Cl2PZr2 (No. 166) | r²SCAN, from the Fermi surface | ⟨ħω_p⟩: 1.75 eV
intermetallic BaAc3Au4 (No. 6) | r²SCAN+rVV10, from the Fermi surface | ⟨ħω_p⟩: 3.00 eV
intermetallic CsRh2PbBi (No. 129) | r²SCAN, from the Fermi surface | ⟨ħω_p⟩: 2.73 eV
indium titanium nitride (InTi4N3) (No. 194) | PBEsol, from the Fermi surface | ⟨ħω_p⟩: 1.74 eV
intermetallic Ca7Zn4Ga4 (No. 44) | r²SCAN+rVV10, from the Fermi surface | ⟨ħω_p⟩: 3.64 eV
molybdenum rhenium carbide (Mo3Re2C) (No. 213) | r²SCAN, from the Fermi surface | ⟨ħω_p⟩: 2.23 eV
K2BaAu3Sb3 (P63/mcm) | r²SCAN+rVV10, from the Fermi surface | ⟨ħω_p⟩: 3.62 eV
Sr5Tl4I2 (I4/mmm) | r²SCAN+rVV10, from the Fermi surface | ⟨ħω_p⟩: 4.00 eV
copper titanium telluride (CuTiTe2) (No. 156) | r²SCAN, from the Fermi surface | ⟨ħω_p⟩: 0.44 eV
intermetallic NiBi2 (No. 12) | r²SCAN, from the Fermi surface | ⟨ħω_p⟩: 4.02 eV
praseodymium osmium rhodium boride (Pr2Os3Rh3B4) (No. 191) | r²SCAN+rVV10, from the Fermi surface | ⟨ħω_p⟩: 3.32 eV
intermetallic V2RhAl2 (No. 139) | r²SCAN, from the Fermi surface | ⟨ħω_p⟩: 3.95 eV